DFT results

| Compound | Space group | Method | Result |
|---|---|---|---|
| C20H14N2 | P-1 | r2SCAN+rVV10 | C 2p PDOS per atom integrated over occupied states 2.8; occupied C 2p band center relative to the valence band maximum -4.42 eV; H 1s PDOS per atom integrated over occupied states 0.7; occupied H 1s band center relative to the valence band maximum -5.98 eV; N 2p PDOS per atom integrated over occupied states 3.6; occupied N 2p band center relative to the valence band maximum -3.37 eV |
| CsTlHI₃ | Cmcm | r2SCAN+rVV10 | Cs 5p PDOS per atom integrated over occupied states 6.0; occupied Cs 5p band center relative to the valence band maximum -7.94 eV; Tl 6s PDOS per atom integrated over occupied states 2.0; occupied Tl 6s band center relative to the valence band maximum -4.08 eV; Tl 6p PDOS per atom integrated over occupied states 0.9; H 1s PDOS per atom integrated over occupied states 0.7 |
| MnC₁₀O₂N₈H₈ | P1̄ | r2SCAN+rVV10 | N 2p PDOS per atom integrated over occupied states 3.2; occupied N 2p band center relative to the valence band maximum -4.89 eV; H 1s PDOS per atom integrated over occupied states 0.6; occupied H 1s band center relative to the valence band maximum -6.22 eV |
| AlVO₃ | P1̄ | r2SCAN+U | Al 3p PDOS per atom integrated over occupied states 0.6; occupied Al 3p band center relative to the valence band maximum -5.63 eV; V 3d PDOS per atom integrated over occupied states 3.1; occupied V 3d band center relative to the valence band maximum -2.25 eV; O 2p PDOS per atom integrated over occupied states 5.1; occupied O 2p band center relative to the valence band maximum -4.39 eV |
| SrAlSn3 | I4mm | DFT (r2SCAN) | Al 3p PDOS per atom integrated over occupied states 2.3; aluminum 3p band centre (filled states only, Fermi level at zero) -3.74 eV; Sn 5s PDOS per atom integrated over occupied states 1.5; tin 5s band centre (filled states only, Fermi level at zero) -7.32 eV; Sn 5p PDOS per atom integrated over occupied states 2.8; tin 5p band centre (filled states only, Fermi level at zero) -2.94 eV |
| NaSrB₁₂ | Fm3̄m | DFT (r2SCAN) | B 2p PDOS per atom integrated over occupied states 2.5; boron 2p band centre (filled states only, Fermi level at zero) -3.76 eV |
| HeSiO₂ | R3̄c | DFT (r2SCAN) | Si 3p PDOS per atom integrated over occupied states 0.9; occupied Si 3p band center relative to the valence band maximum -4.90 eV; O 2p PDOS per atom integrated over occupied states 5.2; occupied O 2p band center relative to the valence band maximum -2.86 eV |
| TiVGeN | P3̄m1 | DFT (r2SCAN) | Ge 4p PDOS per atom integrated over occupied states 2.9; germanium 4p band centre (filled states only, Fermi level at zero) -3.77 eV; N 2p PDOS per atom integrated over occupied states 4.1; nitrogen 2p band centre (filled states only, Fermi level at zero) -6.09 eV |
| TlTiF₅ | Imma | DFT (r2SCAN) | Tl 6s PDOS per atom integrated over occupied states 1.9; occupied Tl 6s band center relative to the valence band maximum -1.25 eV; Tl 6p PDOS per atom integrated over occupied states 0.3; occupied Tl 6p band center relative to the valence band maximum -3.30 eV; Ti 3d PDOS per atom integrated over occupied states 1.7; occupied Ti 3d band center relative to the valence band maximum -4.14 eV |
| BaPdPtSn₂ | P4/nmm | DFT (r2SCAN) | Sn 5s PDOS per atom integrated over occupied states 1.5; tin 5s band centre (filled states only, Fermi level at zero) -7.45 eV; Sn 5p PDOS per atom integrated over occupied states 2.9; tin 5p band centre (filled states only, Fermi level at zero) -2.84 eV |
| Sc4GeP2 | Cmcm | DFT (r2SCAN) | Sc 3d PDOS per atom integrated over occupied states 1.8; scandium 3d band centre (filled states only, Fermi level at zero) -2.23 eV; Ge 4s PDOS per atom integrated over occupied states 1.5; germanium 4s band centre (filled states only, Fermi level at zero) -8.37 eV; Ge 4p PDOS per atom integrated over occupied states 3.5; germanium 4p band centre (filled states only, Fermi level at zero) -2.03 eV |
| As2Te2S | P-1 | r2SCAN+rVV10 | Te 5p PDOS per atom integrated over occupied states 4.1; occupied Te 5p band center relative to the valence band maximum -2.38 eV; S 3p PDOS per atom integrated over occupied states 4.4; occupied S 3p band center relative to the valence band maximum -3.27 eV |
| BiSnS₂Cl | C2/m | r2SCAN+rVV10 | S 3p PDOS per atom integrated over occupied states 4.6; occupied S 3p band center relative to the valence band maximum -3.39 eV; Cl 3p PDOS per atom integrated over occupied states 5.5; occupied Cl 3p band center relative to the valence band maximum -3.71 eV |
| Sr2Mg6Ga3 | P-62m | DFT (r2SCAN) | Ga 4s PDOS per atom integrated over occupied states 1.7; gallium 4s band centre (filled states only, Fermi level at zero) -5.95 eV; Ga 4p PDOS per atom integrated over occupied states 3.6; gallium 4p band centre (filled states only, Fermi level at zero) -1.49 eV |
| Ti₆Rh₅Pd | Immm | DFT (r2SCAN) | Ti 3d PDOS per atom integrated over occupied states 2.8; titanium 3d band centre (filled states only, Fermi level at zero) -2.37 eV; Rh 4d PDOS per atom integrated over occupied states 8.3; rhodium 4d band centre (filled states only, Fermi level at zero) -3.33 eV; Pd 4d PDOS per atom integrated over occupied states 9.2; palladium 4d band centre (filled states only, Fermi level at zero) -4.08 eV |
| Cs₆HF₅ | C2/m | r2SCAN+rVV10 | Cs 5p PDOS per atom integrated over occupied states 5.9; occupied Cs 5p band center relative to the valence band maximum -7.80 eV; H 1s PDOS per atom integrated over occupied states 1.6; occupied H 1s band center relative to the valence band maximum -0.04 eV; F 2p PDOS per atom integrated over occupied states 5.8; occupied F 2p band center relative to the valence band maximum -2.94 eV |